{"formula": "RbKHgO2", "sg": "I4mm, No. 107", "xc": "PET-MAD-S 1.6 (machine-learned potential)", "average volume per atom [Å^3/atom]": 22.9}